Calculated properties

Within GGA-PBEsol, Ir2PtPdSi4 [Pm] is found to have a density of states within about 0.4 eV of the Fermi level of 0.190 states/eV per atom.